DFT results

Sn2HfGeO6 (space group R3, rhombohedral) was studied in hybrid DFT (HSE06) (remark: doubtful: it includes the strain energy of another functional's geometry), where its formation energy equals -2.09 eV per atom. Within DFT (r2SCAN), MgVGaO4 (space group Imma, orthorhombic) is found to have a formation energy of -2.61 eV per atom.